formula, symmetry, system, functional, remark, result
niobium mononitride (NbN), P-6m2, Ge substituting for N, r²SCAN, not checked against measurements, "heat of solution of germanium (references: bulk Ge, N2) 6.62 eV"
bare C54-TiSi2(001), -, "surface Ti atom (bonded to 8 Si, and to P of the adsorbate; 0.1 Å below the adsorbate-free surface's top heavy atom) beside intact adsorbed PCl3, coverage 0.64 per nm²", RPBE ΔSCF on r2SCAN+rVV10 geometries, "its lab check passed, but had no case like this; the thin slab distorts; the surface is metastable, as it has a lower form; at best metastable, as a reacted form is lower", binding energy offset of the titanium 2p3/2 photoemission peak from the substrate's own peak 0.06 eV
amorphous indium gallium zinc oxide with an atomic ratio of In:Ga:Zn = 1:3:6, -, "O atom (bonded to 2 Ga and 1 Zn; 2.64 Å from the defect) at an O vacancy holding one H (charge -1; as H on metal; the missing O was bonded to 1 Ga and 3 Zn; nearest metals Zn at 1.7 Å, Ga at 1.8 Å, Zn at 2.1 Å, Zn at 2.1 Å and Ga at 3.4 Å)", r²SCAN, "such values missed their lab check; a learned potential made the glass; it may ionize in a larger cell; metals trap two of the electrons, and in HSE06 such forms are almost never as stable as charge +1", C_Q(¹⁷O) 4.59 MHz; η_Q 0.77
TS geometry for migration of atomic phosphorus into Mo(111), -, "1.9 P atoms/nm² coverage, between the energetically preferred surface site and the preferred site 2.15 to 4.3 Å below the surface", rev-vdW-DF2, "run without spin, though it may be magnetic; the saddle leads to a state with a displaced host atom", "vibrational wavenumber of P in the frozen host (lower of two modes normal to the path) 398 1/cm; P local vibrational mode (LVM) frequency, higher of two normal to the migration path, host frozen 442 1/cm"
ferroelectric Pca2_1 Hf0.5Zr0.5O2(001) film sandwiched between O-terminated IrO2(100) electrodes under short-circuit conditions, -, "8 cation planes thick, ordered alloy, rutile IrO2 strained to fit the film, abrupt single-domain model, polarization counted from cubic fluorite, with 1 O added for each outermost cation at its top interface, polarized away from the top interface", RPBE on r2SCAN+rVV10 geometries, not checked against measurements; the film became distorted at an interface; the reference film became distorted at an interface; includes any change in the interface's reconstruction, "oxidation energy of the stoichiometric interface (relative to O2 at 0 K, uncorrected) 0.99 eV per O added"
"one HF molecule on freestanding h-BN monolayer with a 13-atom hole formed by removing the three rings about one B, its 9 dangling-bond rim atoms each capped by one H", -, at the penetration transition state, r2SCAN+rVV10, -, "in-plane dilation Δr of the opening, as the mean displacement of the closest atoms away from the guest 0.00 Å; max. atomic displacement (sheet) 0.35 Å; energy penalty for distortion of the host sheet 0.05 eV; total magnetic moment 0.00 μ_B"
"initially bare α-Al2O3(0001), then modified (added HF: 0.7 per nm²)", -, "recoil ejection of F from the surface, 1.37 nm² slab at 0 K, outermost F launched along the outward normal, 1 bond to substrate Al", r2SCAN molecular dynamics, not checked against measurements; the fragment may still share charge with the slab where its flight was stopped, "estimated kinetic energy remaining in the outward motion of F once free of the surface, given a recoil of 8.389 eV 0.38 eV"
bare GaAs(110), -, "surface Ga atom (bonded to 3 As, and to As of the adsorbate; 0.5 Å below the adsorbate-free surface's top heavy atom) beside intact adsorbed AsH3, coverage 0.74 per nm²", r2SCAN ΔSCF on r2SCAN+rVV10 geometries, "its lab check passed, but had no case like this", binding energy offset of the gallium 2p3/2 photoemission peak from the substrate's own peak 0.17 eV; initial-state component of the Ga 2p3/2 binding energy shift with respect to the substrate line -0.04 eV; core-hole screening contribution to the Ga 2p3/2 BE shift relative to the substrate signal 0.21 eV
amorphous In-Ga-Zn oxide (In:Ga:Zn = 5:1:6), -, "Zn atom (neighbours O at 1.93, 1.94, 1.96 and 1.98 Å; nearest metal Zn at 2.81 Å), defect-free, quenched sample 7", r2SCAN ΔSCF, not checked against measurements; a learned potential made the glass, XPS chemical shift ΔE_b of the Zn 2p level relative to its mean in the defect-free film -0.09 eV
gas-phase ligand exchange Ni(tmeda)Cl2 + SiH2I2 → Ni(tmeda)ClI + SiH2ClI, -, tmeda: tetramethylethylenediamine, ωB97M-V//ωB97X-D3(BJ), not checked against measurements, H(products) − H(reactants) at 298 K -31.0 kJ mol⁻¹; ΔG of reaction at 100 °C and 1 bar -33.3 kJ mol⁻¹; ΔG of reaction at 200 °C and 1 bar -33.7 kJ mol⁻¹; ΔG of reaction at 300 °C and 1 bar -34.1 kJ mol⁻¹; ΔG of reaction at 400 °C and 1 bar -34.5 kJ mol⁻¹
"freestanding (100)-oriented ZrO2 thin film 6 cation layers thick, cut from the ferroelectric orthorhombic Pca2_1 phase", -, "polar axis [001], bare (1×2) slab, 1 Ba on Zr sites and 1 oxygen vacancy per 51 Å², dopants in the 2nd cation layer", r2SCAN on r2SCAN+rVV10 geometries, the same calculation in r2SCAN+rVV10 missed its lab check; includes a lasting rearrangement of the host, "E_seg(Ba) from mid-film, negative when favorable -0.636 eV per Ba"
parallel bilayer of MgBr2 on HfSe2 midway between AbC AbC and AbC BcA stacking, -, "stacking order: bottom → top, anions: uppercase, in-plane lattices: strained to match", HSE06-D3(BJ) on r2SCAN+rVV10 geometries, not checked against measurements, electrostatic potential difference (vacuum above minus vacuum below) 71.6 mV
reaction Ir(CH2CHCHCH2)(Cp)* → Ir(Cp)* + CH2CHCHCH2* on Ir(211) precovered with 7.7 NH per nm², -, A = 1.82 nm², rev-vdW-DF2, "this method missed its lab check on clean surfaces' barriers; the barrier may be too high, as the path starts above the reactants' lowest state", "activation energy (E_a) relative to the adsorbed reactant state 0.30 eV; change in transition-state energy from the clean surface, with both energies relative to the gas 2.65 eV"
layered hexagonal (held flat) GaN with Li on 16.7% of the cation sites and Ta on 16.7% of the cation sites, -, "stress-free, one quasi-random Ga32Li8Ta8N48 cell", GGA-PBEsol, not checked against measurements, E − E_wz 150.8 meV per formula unit
a free-standing (0001) film of 6 cation layers cut from hexagonal (P-3m1) La2O3, -, "indexed on a 3.9 × 3.9 × 6.1 Å cell, 2×2 cell, bare, doped with 2 Sr for La and 1 O vacancy per 53 Å² cell, dopants in the middle layers", one-shot HSE06 on r2SCAN+rVV10 orbitals and geometries, not checked against measurements, solution energy (taking up rock-salt SrO and giving off hexagonal La2O3) 0.620 eV per Sr
wurtzite GaN, P63mc, "Sc on Ga's site next to interstitial H, charge +1, atom: N with 1 H at 1.03 Å, 3 Ga at 2.05 to 2.06 Å and 1 Sc at 2.15 Å, 1.0 Å from the defect", PBEsol ΔSCF on r2SCAN geometries, such values missed their lab check, N 1s XPS chemical shift relative to the defect-free host 1.39 eV
α-quartz germania, P3121, "F-Si pair (F_O–Si_Ge), charge 0, spin 1/2, about C1 symmetry, nucleus: O with 2 Ge at 1.73 to 1.78 Å, 1.78 Å from the atom with the most spin", DD-PBE0 on HSE06 geometries, this charge is never the stable one, Fermi contact hyperfine coupling a_iso of ¹⁷O -91.2 MHz; anisotropic part b of the ¹⁷O hyperfine interaction (A∥ = a_iso + 2b) -14.9 MHz; ¹⁷O quadrupole coupling constant -7.47 MHz; site spin magnetisation (Voronoi-cell integration) 0.090 electrons
a single W adatom on Au(111) under 3% of biaxial tension, -, -, RPBE, "the same calculation in r2SCAN+rVV10 missed its lab check on metal adatoms; a lower site may have been missed; the adatom is metastable, as it's lower once it enters or rearranges the surface", adsorption energy relative to the free atom (negative = bound) -3.033 eV
cluster of 4 nickel atoms on an octahedrally coordinated (1T) PtSe2 monolayer, -, "minimum-energy configuration found, non-reacted with the surface", rev-vdW-DF2, the same calculation in r2SCAN+rVV10 missed its lab check; rests on an intact structure that is metastable against reacting with the surface, cluster binding energy per atom vs. separated adatoms on the surface (positive = bound) 0.23 eV; energy required to detach a single atom from the cluster onto the bare surface as an isolated adatom 0.30 eV; ΔE per atom relative to bulk metal 1.69 eV; reaction energy for dissociation into adsorbed fragments of 2 and 2 atoms 0.70 eV
gaseous InMe2(tBu), -, name: (tert-butyl)dimethylindium, binary-encounter-Bethe (BEB) theory on G0W0 levels//ωB97X-D3(BJ), this method missed its lab check, total electron-impact ionization cross section at the peak 23.6 Å²
the product complex of the gas-phase ligand exchange Al(C2H5)F2 + Zn(C2H5)2 → Al(C2H5)2F + Zn(C2H5)F, -, singlet, ωB97M-V//ωB97X-D3(BJ), not checked against measurements, relative enthalpy at 298 K (vs. separated reactants) -96.8 kJ mol⁻¹
the reaction Ru(acac)3(g) + 2 AlH(CH3)2(g) → RuAl(s) + AlH2(acac)(g) + 2 CHCCCH(g) + 4 CO(g) + 7 H2(g) + 2 CH4(g), -, acac: acetylacetonate, RPBE//rev-vdW-DF2, "this method missed its lab check, putting depositions too far uphill", reaction energy (electronic) 9.21 eV; ΔG at 200 °C with each gas at 1 bar -0.97 eV; ΔG at 300 °C with each gas at 1 bar -2.71 eV; ΔG at 400 °C with each gas at 1 bar -4.46 eV
C on Ga's site near the interface of Al2O3 on GaN(0001), -, "1.3 Å into the GaN from interface 1, the Ga face, (0001), of GaN against Al2O3", r²SCAN, one site in one model; one charge is only metastable; includes a wider rearrangement of the stack; the same calculation in HSE06 missed its lab check, thermodynamic charge transition level ε(0/-3) referenced to the GaN valence band maximum 2.72 eV; thermodynamic charge transition level ε(-1/-2) referenced to the GaN valence band maximum 2.95 eV
complexation equilibrium [NbO(OH)3(H2O)2] + H⁺ + Br⁻ ⇌ [NbOBr(OH)2(H2O)2] + H2O in aqueous medium, -, -, PBE0-D3(BJ)/SMD//B3LYP-D4 with no outer waters and a literature proton hydration energy, "not checked against measurements, and ωB97M-V/SMD's mean absolute error on binding constants is 9.3 log units", logarithm of the equilibrium constant (log_10 K) at 25 °C 6.2